Computed values

compound, symmetry, system, functional, remark, EA [eV], expt.
HfY₂SiO₇, "Cm, no. 8", "(010) facet, 9.2-Å-thick slab", DFT-PBEsol, -, 1.80, -
SnSiC₂, "P6₃mc, no. 186", "(112̄0) facet, 8.4-Å-thick slab", DFT-PBEsol, -, 4.40, -
MoW₂S₃Se₃, "Cm, no. 8", "isolated sheet, number of layers: 1", rev-vdW-DF2, doubtful, 4.00, -
MoSSe, "P3̄m1, no. 164", "isolated sheet, number of layers: 1", r2SCAN+rVV10, doubtful, 3.70, -
Sn₂Ge₂C, "Cm, no. 8", "(010) facet, 5.9-Å-thick slab", DFT-PBE, -, 3.92, -
Sn₂Pb₃S₂Se₃, "R3̄m, no. 166", "(112̄0) facet, 8.6-Å-thick slab", HSEsol, -, 3.49, -
C₂Si, "P3m1, no. 156", "(112̄0) facet, 8.8-Å-thick slab", HSE03, -, 4.74, -
GaInNAs, -, "(112̄0) thin film, ~7 Å thick, indexed on the ordered crystal's axes, outermost As replaced by Sb", DFT-r2SCAN, -, 4.30, -
AlBNAs, Cm, "(010) surface, 5.3 Å film", DFT-r2SCAN, -, 3.73, -
MoTe4Br, P-1, "sheet, 1 layer", HSE06@PBE, -, 3.78, -
BiSbSeTe₂, "P2/m, no. 10", "isolated sheet, 2-layer", PBE+D3(BJ), -, 4.46, -
SnO₂, -, "(001) thin film, ≈8-Å-thick layer", DFT-HSE06, -, 5.71, -
HgSnSe₂, "Cm, no. 8", "isolated sheet, 2-layer", r2SCAN+D3(BJ), doubtful, 4.56, -
GeSi₃, "R3m, no. 160", "(112̄0) facet, H-terminated 3.9 Å slab", HSE06@PBE, -, 2.61, -
1T-SnSe₂, "P3̄m1, no. 164", "isolated sheet, 4-layer", DFT (LDA), -, 5.64, SnSe2 (P-3m1): electron affinity 5.18 eV (n-type)
In2Ga2AlP5, R3m, "(11-20) surface, 6.0 Å film", DFT (LDA), -, 5.03, -